DFT results

Al2Pd2Rh [Cmmm] by DFT-r2SCAN → mean atoms-in-molecules (AIM) charge on Rh -2.07 e, mean atoms-in-molecules (AIM) charge on Pd -1.04 e, mean atoms-in-molecules (AIM) charge on Al 2.07 e
Cu2SiTe3 [Cc] by r2SCAN+rVV10 → G-modulus 28.8 GPa, Young's modulus (Y) 74.7 GPa, Poisson ratio 0.30, calculated density 5.82 g/cc, bulk modulus (K) 61.6 GPa, universal anisotropy factor A_U 0.71; vs experiment: Cu2SiTe3 (cubic or tetragonal): density = 5.47 g/cm³ (300 K)